## reaction Rh(cod)(Cp)* → Rh(cyclo[CH2CH2CHCHCH2CHCHCH])(Cp)* + H* on Rh(211) precovered with 11.2 H per nm², 1.78 nm² cell, cod: 1,5-cyclooctadiene
harmonic transition-state theory on r2SCAN+rVV10//rev-vdW-DF2 results
remark: the same calculation in rev-vdW-DF2 missed its lab check on clean surfaces' barriers; the barrier may be too high, as the path starts above the reactants' lowest state; the slab's lower magnetic state isn't used; may be too fast, as any rise to the separated fragments isn't counted
log10 of the reaction probability per collision from the gas (300 °C, if the layer doesn't block it): 0.0

## HCOOH* → HCO* + OH* elementary step on ruthenium (0001) with 2.5 acac ligands per square nanometre, 1.59 nm² cell, acac: acetylacetonate
harmonic transition-state theory on RPBE//rev-vdW-DF2 results
remark: any barrier to entering the layer is left out
log10 of the reaction probability per collision from the gas (300 °C, if the layer doesn't block it): -9.6

## MoO2I2* dissociation to MoO2I* + I* on B/Mo(321) with 16.2 B atoms/nm², 1.11 nm² cell
harmonic transition-state theory on optB88-vdW//rev-vdW-DF2 results
remark: the same calculation in rev-vdW-DF2 missed its lab check on clean surfaces' barriers; the search may have missed a lower arrangement of the layer; no saddle was found on the path; may be too fast, as any rise to the separated fragments isn't counted
log10 of the reaction probability per collision from the gas (300 °C): 0.0

## the reaction SiH4* → SiH3* + H* on Ni/Si-terminated NiSi(111) precovered with 1.3 iPr-amd per nm², 1.54 nm² cell, iPr-amd: N,N'-diisopropylacetamidinate
harmonic transition-state theory on r2SCAN+rVV10//rev-vdW-DF2 results
remark: the same calculation in rev-vdW-DF2 missed its lab check on clean surfaces' barriers; any barrier to entering the layer is left out; no saddle was found on the path
log10 of the reaction probability per collision from the gas (300 °C, if the layer doesn't block it): 0.0